Crystal, Symmetry, Case, Functional, Remark, Result
methyl-functionalized amorphous SiO2 (model of SiOCH) with 2.8 Si-CH3/nm² and 1.4 OH/nm², -, "RuO4 adsorbed on a full inhibitor layer of butylphosphonic acid (bound by BuPO3H2 + OH* → PC4H10O3* + H2O; 0.7 per nm²), 10 Pa gas pressure, 1.45 nm² cell", transition-state theory on optB88-vdW//r2SCAN+rVV10, not checked against measurements; one patch of a glass that a learned potential made; the slab may have a lower form; with estimated vibrations, "log10 of the equilibrium fractional coverage by the intact molecule, ignoring reactions (250 °C) -7.6"
amorphous form of InGaZnO4, -, "Ga atom (with a share of the trapped electrons; neighbours O at 1.83, 1.89 and 1.91 Å; nearest metal In at 2.66 Å; 1.68 Å from the defect) at an O vacancy (charge 0; the missing O was bonded to 1 In, 1 Ga and 1 Zn; nearest metals In at 1.6 Å, Ga at 1.7 Å, Zn at 2.2 Å, Zn at 3.0 Å and Ga at 3.6 Å)", r²SCAN, such values missed their lab check; a learned potential made the glass, quadrupole coupling C_Q of ⁷¹Ga -11.5 MHz; field-gradient asymmetry η 0.76
amorphous HfO2 film surface with an areal OH density of 6.7/nm², -, "reaction [C4H9S]* + Hf(OtBu)4 → OtBu* + [C4H9S]Hf(OtBu)3 (Hf(OtBu)4 = tetrakis(tert-butoxo)hafnium) at a full inhibitor layer of butanethiol (bound by BuSH + OH* → C4H9S* + H2O; 3.3 per nm²), 10 Pa gas pressure, 1.19 nm² cell", transition-state theory on optB88-vdW//r2SCAN+rVV10, "not checked against measurements; crowded by its periodic images; from a constrained structure, not a true saddle; one patch of a glass that a learned potential made; with estimated vibrations", log10 of the rate constant of the reaction from the adsorbed state in s⁻¹ (250 °C) -9.3
ReAl6, #63, "(110) surface orientation, [1-10] transport direction, no grain boundaries, purely diffuse surface scattering", r2SCAN + a Boltzmann size-effect model, not checked against measurements; its bulk resistivity comes from a calculation that missed its lab check, thin-film resistivity at 295 K (5 nm thick) 102 μΩ cm; thin-film resistivity at 295 K (10 nm thick) 83.8 μΩ cm; thin-film resistivity at 295 K (20 nm thick) 74.4 μΩ cm
strontium-doped wurtzite Zn0.67Mg0.33O (4.17% of cation sites), -, "unstressed single-domain crystal, disorder represented by a single Zn30Mg16Sr2O48 quasirandom cell", GGA-PBEsol, the same calculation in r2SCAN+rVV10 missed its lab check, "piezoelectric constant d33 17.5 pm/V; piezoelectric constant d31 -7.9 pm/V; piezoelectric constant d15 -11.9 pm/V; piezoelectric constant d33,f of a clamped film (along c) 8.41 pm/V"
Al(acac)(CH3)2 adsorbed on Mo(321), -, acac: acetylacetonate, rev-vdW-DF2, "this method missed its lab check on binding energies; some starts fell apart, so it may be short-lived", harmonic free energy of adsorption at 10 Pa (200 °C) -2.04 eV; harmonic free energy of adsorption at 10 Pa (300 °C) -1.71 eV; harmonic free energy of adsorption at 10 Pa (400 °C) -1.39 eV
hydrogen-terminated Si(001) 2×1 surface, -, "cell's unreacted Si-H bonds (14, held in place) around the step BH3(g) + H* → BH2* + H2(g) (at a surface Ge atom next to Si), 2.4 nm² supercell", PBEsol Born charges, "not checked against measurements; the product may have lower forms; rough, from few k-points", "summed infrared intensity of their stretches (after the step, field normal to the surface) 174 km/mol"
amorphous InGaO_x (In/Ga = 3/1), -, "O atom (bonded to 3 In and 1 Ga at 1.87 to 2.45 Å), defect-free, melt-quenched sample 2", r2SCAN with semicore states, such values missed their lab check; a learned potential made the glass, quadrupole coupling C_Q of ¹⁷O 2.54 MHz
CCHCHC* → CHCHC* + C* on Ru(10-11), -, -, rev-vdW-DF2, this method missed its lab check, activation barrier from the adsorbed reactant 1.40 eV
bixbyite In2O3, Ia-3, "Co on In's site, charge 0, spin 2, on the In site with 6 O at a mean 2.18 Å, about S6 symmetry, nucleus: Co with 6 O at 2.06 to 2.08 Å, part of the defect and with the most spin", DD-PBE0 on HSE06 geometries, "transition-metal guests' couplings missed their lab check; the orbital term is left out, and may be large", isotropic ⁵⁹Co hyperfine coupling a -172 MHz; axial ⁵⁹Co hyperfine coupling b (A∥ = a + 2b) -45.1 MHz
amorphous Al2O3 with 7.2 OH per nm², -, "reaction O-H* + MoO2Cl2 → O-MoO2Cl* + HCl at a full inhibitor layer of phenol (bound by phenol + OH* → C6H5O* + H2O; 3.6 per nm²), less one molecule per cell,, 1.11 nm² cell", r2SCAN+rVV10, one patch of a glass that a learned potential made; the slab has a lower form, reacting H-Cl distance at the transition state 1.42 Å; reacting Mo-O distance at the transition state 1.90 Å; reacting O-H distance at the transition state 1.43 Å; reacting Mo-Cl distance at the transition state 2.69 Å
anti-CdI2-type Ti2O, P-3m1, -, rev-vdW-DF2, -, volume 12.1 Å³/atom